First-principles data

When a surface Al atom (bonded to 6 Ni and 4 Al, and to O of the adsorbate; 0.1 Å above the adsorbate-free surface's top heavy atom) beside intact adsorbed H2O2 on bare NiAl(110) (coverage 1.08 per nm²) is calculated with r2SCAN+rVV10 (remark: at best metastable, as a reacted form is lower), the shortest bond length Al-Ni is 2.49 Å, the longest bond length Al-Ni is 2.63 Å, the shortest bond length Al-Al is 2.86 Å, the longest bond length Al-Al is 3.00 Å and the bond length Al-O (to the adsorbate) is 2.02 Å.